MnRu$_2$Ta$_3$, (110)-oriented slab, about 9 Å thick
functional: hybrid DFT (HSE06)
calculated electronic band gap: 0.00 eV